Task: estimate the MS2 result for RbGaPH (space group No. 156).
Answer: volume 21.7 Å³ per atom

Task: estimate the DFT-PBEsol result for GaAl₃N₃P (space group No. 8) (remark: doubtful).
Answer: density of states within about 0.2 eV of the Fermi level 0.046 states/eV per atom